rock-salt zirconium monocarbide [Fm-3m, No. 225] by r²SCAN+rVV10 -> bulk elastic modulus 234 GPa; vs experiment: bulk modulus = 223 GPa (cubic, 293 K, polycrystal average from single-crystal data)
PbSi5N8 [R-3m, No. 166] by GGA-PBE -> average volume per atom 9.6 Å³/atom
InAlO3 [P63/mmc, No. 194], (0001) in-plane biaxial strain of +1%, no out-of-plane cell relaxation by GGA-PBEsol (remark: without LO-TO splitting) -> highest optical phonon frequency at Γ 747 cm⁻¹
AlBiFe2O6 [R3, No. 146], uniaxial [0001] strain of -1.5% by GGA-PBEsol -> average lateral strain 0.393 %
L12 NbRu3 [Pm-3m, No. 221], (001) in-plane biaxial strain of -2.4% by GGA-PBEsol -> average volume per atom 14.0 Å³/atom
ZrRe2O8, atomically thin sheet by GGA-PBEsol (remark: doubtful) -> formation energy from the elements -1.90 eV per atom
BaLu2Zr [P-6m2, No. 187] by PET-MAD-S 1.6 (machine-learned potential) -> formation energy from the elements 0.20 eV per atom
HfZrSnGeO8 [I-4, No. 82] by MACE-MPA-0 (machine-learned potential) -> lowest optical-branch frequency at the BZ center (negative for an imaginary mode) 60.06 cm⁻¹